formula, space group, case, measured, theory, remark, result
1T-SnSe₂, "P3̄m1, #164", "ultrathin sheet, number of layers: 3", bulk SnSe2 (P-3m1): band gap 1.03 eV, HSEsol, -, computed band gap 1.25 eV
1T-GeI₂, -, "ultrathin sheet, number of layers: 2", -, LDA, -, ionization potential 6.18 eV
tetragonal Na₂LaLuO₄, "I4̄m2, #119", -, -, MACE-MPA-0 (machine-learned potential), -, formation energy -2.90 eV/atom
rhombohedral ScZnAlO₄, "R3m, #160", "neutral O-site vacancy (V_O) (next to 1 Al and 3 Zn), (0001) biaxial strain ε = -3% (indexed on the ordered crystal's axes), 28 atoms per cell, elemental reference states", -, r²SCAN+D3(BJ)-ATM, -, formation energy 4.30 eV
Co, -, "(111) thin film, thickness of about 14 Å, with substitution of the outermost Co by Ni", -, PBE, -, mean distance to the nearest neighbour 2.472 Å; height between the outermost atoms 12.11 Å; distance from a replaced site to the nearest atom of the rest of the film 2.464 Å
monoclinic In₂AsSb (010) surface, "Cm, #8", film 5.7 angstroms in thickness, -, PBE, doubtful: it includes the strain energy of another functional's geometry, surface energy 0.17 J/m2
orthorhombic LaSb₂ (110) surface, "Cmce, #64", film 6.7 angstroms in thickness, -, PET-OMAD-S (machine-learned potential), -, surface energy 0.62 J/m2
trigonal Sc₂InAlN₄ (112̄0) surface, "P3m1, #156", film 5.2 angstroms in thickness, -, PBE, -, electron affinity 3.23 eV